DFT results

According to scalar-relativistic LDA, an isolated pair of neutral I and Pt atoms (lowest electronic state found, relative to the separate atoms) (remark: not checked against measurements) has an interaction energy at a separation of 0.4 Å of 8781.4 eV, an interaction energy at a separation of 0.45 Å of 6118.2 eV, an interaction energy at a separation of 0.5 Å of 4416.9 eV, an interaction energy at a separation of 0.6 Å of 2466.3 eV, an interaction energy at a separation of 0.7 Å of 1421.7 eV and an interaction energy at a separation of 0.8 Å of 845.9 eV.
According to scalar-relativistic ωB97M-V, the isolated neutral Fe–Sb diatomic system (pair energy minus the sum of the isolated-atom energies, lowest state found) (remark: not checked against measurements) has an interaction energy at a separation of 2.2 Å of -0.780 eV.
At the scalar-relativistic LDA level, the isolated neutral Mn–Co diatomic system (pair energy minus the sum of the isolated-atom energies, lowest state found) (remark: not checked against measurements) shows an interaction energy at a separation of 0.25 Å of 7346.2 eV, an interaction energy at a separation of 0.3 Å of 4719.9 eV, an interaction energy at a separation of 0.35 Å of 3202.1 eV, an interaction energy at a separation of 0.4 Å of 2270.8 eV, an interaction energy at a separation of 0.45 Å of 1589.8 eV and an interaction energy at a separation of 0.5 Å of 1104.3 eV.
According to scalar-relativistic LDA, the isolated neutral Cu–W diatomic system (pair energy minus the sum of the isolated-atom energies, lowest state found) (remark: not checked against measurements) has an interaction energy at a separation of 0.35 Å of 7579.0 eV, an interaction energy at a separation of 0.4 Å of 5101.1 eV, an interaction energy at a separation of 0.45 Å of 3557.8 eV, an interaction energy at a separation of 0.5 Å of 2549.3 eV, an interaction energy at a separation of 0.6 Å of 1357.8 eV and an interaction energy at a separation of 0.7 Å of 733.0 eV.
According to scalar-relativistic Hartree-Fock, the isolated neutral K–Ge diatomic system (pair energy minus the sum of the isolated-atom energies, lowest state found) (remark: not checked against measurements) has an interaction energy at a separation of 1.8 Å of 7.059 eV, an interaction energy at a separation of 2 Å of 4.064 eV, an interaction energy at a separation of 2.2 Å of 1.789 eV, an interaction energy at a separation of 2.4 Å of 0.376 eV and an interaction energy at a separation of 2.6 Å of -0.432 eV.
At the scalar-relativistic LDA level, the isolated neutral Ar–Ta diatomic system (pair energy minus the sum of the isolated-atom energies, lowest state found) (remark: not checked against measurements; lacks spin-orbit coupling, which matters here) shows an interaction energy at a separation of 1.6 Å of 11.43 eV, an interaction energy at a separation of 1.8 Å of 4.717 eV, an interaction energy at a separation of 2 Å of 1.744 eV, an interaction energy at a separation of 2.2 Å of 0.561 eV, an interaction energy at a separation of 2.4 Å of 0.133 eV and an interaction energy at a separation of 2.6 Å of -0.012 eV.
At the scalar-relativistic LDA level, the isolated neutral Nb–Rh diatomic system (pair energy minus the sum of the isolated-atom energies, lowest state found) (remark: not checked against measurements) shows an interaction energy at a separation of 1.3 Å of 33.84 eV, an interaction energy at a separation of 1.4 Å of 16.89 eV, an interaction energy at a separation of 1.5 Å of 6.476 eV, an interaction energy at a separation of 1.6 Å of 0.210 eV, an interaction energy at a separation of 1.8 Å of -5.458 eV and an interaction energy at a separation of 2 Å of -6.772 eV.
At the scalar-relativistic PBE0 level, the isolated neutral Lu–W diatomic system (pair energy minus the sum of the isolated-atom energies, lowest state found) (remark: not checked against measurements) shows an interaction energy at a separation of 0.9 Å of 433.1 eV and an interaction energy at a separation of 1 Å of 255.6 eV.
At the scalar-relativistic MP2 level, the isolated neutral Ge–Tl diatomic system (pair energy minus the sum of the isolated-atom energies, lowest state found) (remark: not checked against measurements; lacks spin-orbit coupling, which matters here) shows an interaction energy at a separation of 1.1 Å of 135.6 eV, an interaction energy at a separation of 1.2 Å of 85.20 eV, an interaction energy at a separation of 1.3 Å of 53.95 eV, an interaction energy at a separation of 1.4 Å of 34.24 eV, an interaction energy at a separation of 1.5 Å of 21.62 eV and an interaction energy at a separation of 1.6 Å of 13.44 eV.
At the scalar-relativistic r²SCAN level, an isolated pair of neutral Ca and Pd atoms (lowest electronic state found, relative to the separate atoms) (remark: not checked against measurements) shows an interaction energy at a separation of 1.2 Å of 44.03 eV, an interaction energy at a separation of 1.3 Å of 26.75 eV, an interaction energy at a separation of 1.4 Å of 15.60 eV, an interaction energy at a separation of 1.5 Å of 8.461 eV, an interaction energy at a separation of 1.6 Å of 3.948 eV and an interaction energy at a separation of 1.8 Å of -0.617 eV.
According to scalar-relativistic CCSD(T), the isolated neutral C–Zn diatomic system (pair energy minus the sum of the isolated-atom energies, lowest state found) (remark: not checked against measurements) has an interaction energy at a separation of 0.125 Å of 8704.7 eV, an interaction energy at a separation of 0.15 Å of 6293.7 eV, an interaction energy at a separation of 0.2 Å of 3565.1 eV, an interaction energy at a separation of 0.25 Å of 2200.6 eV, an interaction energy at a separation of 0.3 Å of 1460.2 eV and an interaction energy at a separation of 0.35 Å of 1022.7 eV.
At the scalar-relativistic PBE0 level, the isolated neutral C–Mg diatomic system (pair energy minus the sum of the isolated-atom energies, lowest state found) (remark: not checked against measurements) shows an interaction energy at a separation of 0.07 Å of 9408.2 eV, an interaction energy at a separation of 0.1 Å of 5601.8 eV, an interaction energy at a separation of 0.125 Å of 3932.6 eV, an interaction energy at a separation of 0.15 Å of 2896.0 eV, an interaction energy at a separation of 0.2 Å of 1750.2 eV and an interaction energy at a separation of 0.25 Å of 1164.9 eV.
At the scalar-relativistic Hartree-Fock level, the isolated neutral B–Br diatomic system (pair energy minus the sum of the isolated-atom energies, lowest state found) (remark: not checked against measurements) shows an interaction energy at a separation of 0.4 Å of 760.2 eV, an interaction energy at a separation of 0.45 Å of 548.9 eV, an interaction energy at a separation of 0.5 Å of 404.5 eV, an interaction energy at a separation of 0.6 Å of 234.4 eV, an interaction energy at a separation of 0.7 Å of 146.1 eV and an interaction energy at a separation of 0.8 Å of 94.44 eV.
At the scalar-relativistic PBE0 level, the isolated neutral Be–Os diatomic system (pair energy minus the sum of the isolated-atom energies, lowest state found) (remark: not checked against measurements; lacks spin-orbit coupling, which matters here) shows an interaction energy at a separation of 0.7 Å of 158.1 eV, an interaction energy at a separation of 0.8 Å of 94.10 eV, an interaction energy at a separation of 0.9 Å of 56.69 eV, an interaction energy at a separation of 1 Å of 34.92 eV, an interaction energy at a separation of 1.1 Å of 21.45 eV and an interaction energy at a separation of 1.2 Å of 13.14 eV.
At the scalar-relativistic r²SCAN level, the isolated neutral Y–I diatomic system (pair energy minus the sum of the isolated-atom energies, lowest state found) (remark: not checked against measurements) shows an interaction energy at a separation of 0.35 Å of 8158.8 eV, an interaction energy at a separation of 0.4 Å of 5596.4 eV, an interaction energy at a separation of 0.45 Å of 3998.3 eV, an interaction energy at a separation of 0.5 Å of 2967.1 eV, an interaction energy at a separation of 0.6 Å of 1725.1 eV and an interaction energy at a separation of 0.7 Å of 1021.6 eV.
At the scalar-relativistic MP2 level, the isolated neutral Ca–Rb diatomic system (pair energy minus the sum of the isolated-atom energies, lowest state found) (remark: not checked against measurements) shows an interaction energy at a separation of 2.6 Å of 2.158 eV, an interaction energy at a separation of 2.8 Å of 1.505 eV, an interaction energy at a separation of 3 Å of 1.012 eV, an interaction energy at a separation of 3.25 Å of 0.574 eV, an interaction energy at a separation of 3.5 Å of 0.299 eV and an interaction energy at a separation of 3.75 Å of 0.142 eV.
At the scalar-relativistic MP2 level, the isolated neutral Cr–Sr diatomic system (pair energy minus the sum of the isolated-atom energies, lowest state found) (remark: not checked against measurements) shows an interaction energy at a separation of 0.8 Å of 309.1 eV, an interaction energy at a separation of 0.9 Å of 186.6 eV, an interaction energy at a separation of 1 Å of 118.0 eV, an interaction energy at a separation of 1.1 Å of 74.73 eV, an interaction energy at a separation of 1.2 Å of 47.53 eV and an interaction energy at a separation of 1.3 Å of 30.31 eV.
According to scalar-relativistic MP2, the isolated neutral B–Mn diatomic system (pair energy minus the sum of the isolated-atom energies, lowest state found) (remark: not checked against measurements) has an interaction energy at a separation of 0.35 Å of 748.8 eV, an interaction energy at a separation of 0.4 Å of 535.2 eV, an interaction energy at a separation of 0.45 Å of 394.3 eV, an interaction energy at a separation of 0.5 Å of 294.5 eV, an interaction energy at a separation of 0.6 Å of 163.5 eV and an interaction energy at a separation of 0.7 Å of 90.40 eV.
At the scalar-relativistic MP2 level, the isolated neutral Na–Zr diatomic system (pair energy minus the sum of the isolated-atom energies, lowest state found) (remark: not checked against measurements) shows an interaction energy at a separation of 0.7 Å of 297.5 eV, an interaction energy at a separation of 0.8 Å of 184.1 eV, an interaction energy at a separation of 0.9 Å of 121.2 eV, an interaction energy at a separation of 1 Å of 82.85 eV, an interaction energy at a separation of 1.1 Å of 57.55 eV and an interaction energy at a separation of 1.2 Å of 40.00 eV.
According to scalar-relativistic r²SCAN, the isolated neutral Ir–Au diatomic system (pair energy minus the sum of the isolated-atom energies, lowest state found) (remark: not checked against measurements) has an interaction energy at a separation of 1 Å of 332.1 eV and an interaction energy at a separation of 1.1 Å of 206.3 eV.
At the scalar-relativistic r²SCAN level, an isolated pair of neutral Sb and Ba atoms (lowest electronic state found, relative to the separate atoms) (remark: not checked against measurements) shows an interaction energy at a separation of 1.4 Å of 73.71 eV, an interaction energy at a separation of 1.5 Å of 51.87 eV, an interaction energy at a separation of 1.6 Å of 36.25 eV, an interaction energy at a separation of 1.8 Å of 17.12 eV, an interaction energy at a separation of 2 Å of 7.360 eV and an interaction energy at a separation of 2.2 Å of 2.262 eV.
At the scalar-relativistic PBE0 level, the isolated neutral F–Xe diatomic system (pair energy minus the sum of the isolated-atom energies, lowest state found) (remark: not checked against measurements) shows an interaction energy at a separation of 0.2 Å of 8766.8 eV, an interaction energy at a separation of 0.25 Å of 5400.5 eV, an interaction energy at a separation of 0.3 Å of 3574.6 eV, an interaction energy at a separation of 0.35 Å of 2494.4 eV, an interaction energy at a separation of 0.4 Å of 1784.7 eV and an interaction energy at a separation of 0.45 Å of 1291.3 eV.
At the scalar-relativistic PBE0 level, the isolated neutral Fe–Ni diatomic system (pair energy minus the sum of the isolated-atom energies, lowest state found) (remark: not checked against measurements) shows an interaction energy at a separation of 1.2 Å of 23.96 eV, an interaction energy at a separation of 1.3 Å of 14.46 eV, an interaction energy at a separation of 1.4 Å of 8.199 eV, an interaction energy at a separation of 1.5 Å of 4.254 eV, an interaction energy at a separation of 1.6 Å of 1.867 eV and an interaction energy at a separation of 1.8 Å of -0.342 eV.
At the scalar-relativistic Hartree-Fock level, the isolated neutral Rh–Sb diatomic system (pair energy minus the sum of the isolated-atom energies, lowest state found) (remark: not checked against measurements) shows an interaction energy at a separation of 0.35 Å of 8802.9 eV, an interaction energy at a separation of 0.4 Å of 6070.9 eV, an interaction energy at a separation of 0.45 Å of 4386.4 eV, an interaction energy at a separation of 0.5 Å of 3266.9 eV, an interaction energy at a separation of 0.6 Å of 1870.5 eV and an interaction energy at a separation of 0.7 Å of 1075.0 eV.
According to scalar-relativistic CCSD(T), the isolated neutral Cr–Cr diatomic system (pair energy minus the sum of the isolated-atom energies, lowest state found) (remark: not checked against measurements) has an interaction energy at a separation of 0.6 Å of 527.5 eV, an interaction energy at a separation of 0.7 Å of 275.2 eV, an interaction energy at a separation of 0.8 Å of 150.2 eV, an interaction energy at a separation of 0.9 Å of 84.45 eV, an interaction energy at a separation of 1 Å of 47.10 eV and an interaction energy at a separation of 1.1 Å of 24.89 eV.
At the scalar-relativistic PBE0 level, the isolated neutral N–Sr diatomic system (pair energy minus the sum of the isolated-atom energies, lowest state found) (remark: not checked against measurements) shows an interaction energy at a separation of 0.45 Å of 780.1 eV, an interaction energy at a separation of 0.5 Å of 580.2 eV, an interaction energy at a separation of 0.6 Å of 339.6 eV, an interaction energy at a separation of 0.7 Å of 203.7 eV, an interaction energy at a separation of 0.8 Å of 120.8 eV and an interaction energy at a separation of 0.9 Å of 71.02 eV.
At the scalar-relativistic ωB97M-V level, the isolated neutral P–Nb diatomic system (pair energy minus the sum of the isolated-atom energies, lowest state found) (remark: not checked against measurements) shows an interaction energy at a separation of 0.2 Å of 11193.4 eV, an interaction energy at a separation of 0.25 Å of 6854.0 eV, an interaction energy at a separation of 0.3 Å of 4478.8 eV, an interaction energy at a separation of 0.35 Å of 3101.4 eV, an interaction energy at a separation of 0.4 Å of 2237.3 eV and an interaction energy at a separation of 0.45 Å of 1613.8 eV.
At the scalar-relativistic MP2 level, the isolated neutral Mn–Hf diatomic system (pair energy minus the sum of the isolated-atom energies, lowest state found) (remark: not checked against measurements; lacks spin-orbit coupling, which matters here; far from CCSD(T), as second order isn't enough) shows an interaction energy at a separation of 1.2 Å of 35.24 eV.
At the scalar-relativistic Hartree-Fock level, the isolated neutral K–Hf diatomic system (pair energy minus the sum of the isolated-atom energies, lowest state found) (remark: not checked against measurements) shows an interaction energy at a separation of 0.3 Å of 7898.3 eV, an interaction energy at a separation of 0.35 Å of 5265.0 eV, an interaction energy at a separation of 0.4 Å of 3627.9 eV, an interaction energy at a separation of 0.45 Å of 2539.1 eV, an interaction energy at a separation of 0.5 Å of 1813.1 eV and an interaction energy at a separation of 0.6 Å of 995.1 eV.
According to scalar-relativistic Hartree-Fock, the isolated neutral In–W diatomic system (pair energy minus the sum of the isolated-atom energies, lowest state found) (remark: not checked against measurements) has an interaction energy at a separation of 0.4 Å of 8055.9 eV, an interaction energy at a separation of 0.45 Å of 5555.0 eV, an interaction energy at a separation of 0.5 Å of 3944.7 eV, an interaction energy at a separation of 0.6 Å of 2146.6 eV, an interaction energy at a separation of 0.7 Å of 1232.8 eV and an interaction energy at a separation of 0.8 Å of 725.1 eV.
According to scalar-relativistic LDA, an isolated pair of neutral Mg and Rb atoms (lowest electronic state found, relative to the separate atoms) (remark: not checked against measurements) has an interaction energy at a separation of 1.1 Å of 65.74 eV, an interaction energy at a separation of 1.2 Å of 46.82 eV, an interaction energy at a separation of 1.3 Å of 33.32 eV, an interaction energy at a separation of 1.4 Å of 23.79 eV, an interaction energy at a separation of 1.5 Å of 17.15 eV and an interaction energy at a separation of 1.6 Å of 12.55 eV.
According to scalar-relativistic PBE0, an isolated pair of neutral N atoms (lowest electronic state found, relative to the separate atoms) (remark: not checked against measurements) has an interaction energy at a separation of 0.25 Å of 760.6 eV, an interaction energy at a separation of 0.3 Å of 519.0 eV, an interaction energy at a separation of 0.35 Å of 373.8 eV, an interaction energy at a separation of 0.4 Å of 273.7 eV, an interaction energy at a separation of 0.45 Å of 196.7 eV and an interaction energy at a separation of 0.5 Å of 138.2 eV.